DFT results

Formula	Space group	System	Functional	Remark	Result
Ir12Co2Ni	I4/m, no. 87	(001) biaxial strain, ε = -0.8%	PBEsol+DMFT	-	largest lasting moment of a d shell in the paramagnet 0.541 μB; largest instantaneous moment of a d shell 1.572 μB; mass enhancement of the quasiparticles 1.274
B2 NiHf	Pm-3m	-	PBEsol+DMFT	-	largest lasting moment of a d shell in the paramagnet 0.077 μB; largest instantaneous moment of a d shell 1.056 μB; mass enhancement of the quasiparticles 1.158
Ni3InSnS2	R-3m, no. 166	(0001) biaxial strain, ε = -0.75%	PBEsol+DMFT	-	largest lasting moment of a d shell in the paramagnet 0.060 μB; largest instantaneous moment of a d shell 0.982 μB; mass enhancement of the quasiparticles 1.213
C12H12Br4CuN2	P-1, no. 2	-	PBEsol+DMFT	-	largest lasting moment of a d shell in the paramagnet 0.215 μB; largest instantaneous moment of a d shell 0.555 μB
Sc2VNiO6	P21/c, no. 14	-	PBEsol+DMFT	-	largest lasting moment of a d shell in the paramagnet 1.832 μB; largest instantaneous moment of a d shell 1.886 μB
LaNiO6Br	P312, no. 149	with the lattice vectors of LaNiO6I	PBEsol+DMFT	-	largest lasting moment of a d shell in the paramagnet 1.866 μB; largest instantaneous moment of a d shell 1.911 μB
TaMnIr2	Pmmm	-	PBEsol+DMFT	not the ground state	largest lasting moment of a d shell in the paramagnet 2.064 μB; largest instantaneous moment of a d shell 2.705 μB
VSn2Se6	C2/m, no. 12	+1% axial strain in the [010] direction	PBEsol+DMFT	-	largest lasting moment of a d shell in the paramagnet 1.297 μB; largest instantaneous moment of a d shell 2.079 μB; mass enhancement of the quasiparticles 2.088
LaNiGa3	I4mm, no. 107	uniaxial strain ∥ [001]: +1.5%, transverse dimensions constant	PBEsol+DMFT	-	largest lasting moment of a d shell in the paramagnet 0.047 μB; largest instantaneous moment of a d shell 0.985 μB; mass enhancement of the quasiparticles 1.097
IrRh2Fe3Pd2	Fmmm, no. 69	-	PBEsol+DMFT	-	largest lasting moment of a d shell in the paramagnet 2.657 μB; largest instantaneous moment of a d shell 2.844 μB
CuCoPtPd	Pmmm, no. 47	-	PBEsol+DMFT	-	largest lasting moment of a d shell in the paramagnet 1.803 μB; largest instantaneous moment of a d shell 1.970 μB
Rb2CuBrCl2I	Amm2, no. 38	-	PBEsol+DMFT	not the ground state	largest lasting moment of a d shell in the paramagnet 0.061 μB; largest instantaneous moment of a d shell 0.348 μB; mass enhancement of the quasiparticles 1.018
V2MoS6	P-6m2, no. 187	-	PBEsol+DMFT	-	largest lasting moment of a d shell in the paramagnet 0.474 μB; largest instantaneous moment of a d shell 1.797 μB; mass enhancement of the quasiparticles 1.488
Rh4Co5Ni	P-6m2, no. 187	-	PBEsol+DMFT	-	largest lasting moment of a d shell in the paramagnet 0.950 μB; largest instantaneous moment of a d shell 1.688 μB; mass enhancement of the quasiparticles 2.153
FeNi9Zn2	P4/mmm	-	PBEsol+DMFT	-	largest lasting moment of a d shell in the paramagnet 2.369 μB; largest instantaneous moment of a d shell 2.649 μB
C8H24N6NiO4	P-1	-	PBEsol+DMFT	-	largest lasting moment of a d shell in the paramagnet 1.782 μB; largest instantaneous moment of a d shell 1.852 μB
LiMnAs	P4/nmm, no. 129	with the lattice vectors of CrMnAs	PBEsol+DMFT	-	largest lasting moment of a d shell in the paramagnet 3.163 μB; largest instantaneous moment of a d shell 3.392 μB
BaV5O8	P4/m, no. 83	-	PBEsol+DMFT	-	largest lasting moment of a d shell in the paramagnet 0.307 μB; largest instantaneous moment of a d shell 1.680 μB; mass enhancement of the quasiparticles 1.452
AgNi4Sn	F-43m, no. 216	-	PBEsol+DMFT	-	largest lasting moment of a d shell in the paramagnet 0.173 μB; largest instantaneous moment of a d shell 0.999 μB; mass enhancement of the quasiparticles 1.768
Fe2InO	I41/amd	-	PBEsol+DMFT	not the ground state	largest lasting moment of a d shell in the paramagnet 2.231 μB; largest instantaneous moment of a d shell 2.561 μB
LuCo3CuC	P6/mmm, no. 191	-	PBEsol+DMFT	-	largest lasting moment of a d shell in the paramagnet 0.216 μB; largest instantaneous moment of a d shell 1.432 μB; mass enhancement of the quasiparticles 1.427
FeSc2Si2	P4/mbm, no. 127	-	PBEsol+DMFT	-	largest lasting moment of a d shell in the paramagnet 0.825 μB; largest instantaneous moment of a d shell 1.903 μB; mass enhancement of the quasiparticles 1.706
Ru2Pt2PdMn2Ni	C2/m	on the lattice of Fe2Pt2PdMn2Ni	PBEsol+DMFT	-	largest lasting moment of a d shell in the paramagnet 3.565 μB; largest instantaneous moment of a d shell 3.739 μB
Pd5Sn	C2/m	-	PBEsol+DMFT	-	largest lasting moment of a d shell in the paramagnet 0.026 μB; largest instantaneous moment of a d shell 0.670 μB; mass enhancement of the quasiparticles 1.063